DFT results

* tetragonal AlRh$_{2}$Mg (space group P4/mmm, tetragonal), (110) facet, d$_{slab}$ = 6.4 Å: HSE06 (remark: doubtful: it includes the strain energy of another functional's geometry) surface energy 2.0 J/m²